r²SCAN predicts that an O atom (bonded to 1 In, 1 Ga and 1 Zn; 2.74 Å from the defect) at interstitial H (charge +1; as a hydroxyl; nearest metals Zn at 2.4 Å, In at 2.5 Å, In at 2.7 Å, In at 2.7 Å and Zn at 3.6 Å) in amorphous InGaZnO4 of low density (5.24 g/cm³) (remark: such values missed their lab check; a learned potential made the glass) has a C_Q(¹⁷O) of 5.49 MHz and an electric-field-gradient (EFG) asymmetry η of 0.20.
LAK on r2SCAN geometries gives an O atom (bonded to 1 In and 3 Zn; 3.54 Å from the defect) at interstitial H (charge -1; as a hydroxyl; nearest metals Zn at 2.4 Å, Zn at 2.6 Å, Zn at 2.6 Å, Ga at 2.7 Å and In at 2.7 Å) in amorphous multicomponent oxide with In, Ga and Zn cations in a mole ratio of 1:1:4 (remark: such values missed their lab check; a learned potential made the glass; the structure isn't a minimum in HSE06; it may ionize in a larger cell; metals trap two of the electrons, and in HSE06 such forms are almost never as stable as charge +1) a C_Q(¹⁷O) of -2.52 MHz.